DFT results

According to a mean-field microkinetic model on RPBE//rev-vdW-DF2 (worse than guessing on published processes), thermal ALD of NiSi2 on Si-terminated NiSi2(111) from Ni(CH2CHCH2)2, then SiH4, then H2 (doses: 10 Pa for 2 s then 100 Pa for 10 s then 100 Pa for 10 s, with 5 s purges) (remark: this model missed its lab check; growth from the precursor alone may be false; the model has no sink for the precursor's carbon, so any that stays limits growth; saturation is unsure, as dense layers rebuild the surface; unlimited, CVD-like growth from an endless supply of gas, off the film's composition) has a net Ni growth per cycle (400 °C) of 1200 atoms/nm² and a net Si growth per cycle (400 °C) of 0.0058 atoms/nm².
At the a mean-field microkinetic model on optB88-vdW//rev-vdW-DF2 (worse than guessing on published processes) level, Ni₂Si growth by thermal ALD from successive pulses of NiCl₂, Si₂Cl₆ and H₂ on a δ-Ni₂Si(100) substrate with Ni termination (cell axes b < a < c) (doses: 10 Pa for 2 s then 100 Pa for 10 s then 100 Pa for 10 s, with 5 s purges) (remark: this model missed its lab check; growth from the precursor alone may be false; self-limited growth; the amount may depend on the film's assumed reach) shows a net Ni growth per cycle (200 °C) of 12 atoms/nm², a net Si growth per cycle (200 °C) of 5.8 atoms/nm², a net Ni growth per cycle (300 °C) of 28 atoms/nm², a net Si growth per cycle (300 °C) of 14 atoms/nm², a net Ni growth per cycle (400 °C) of 28 atoms/nm² and a net Si growth per cycle (400 °C) of 14 atoms/nm².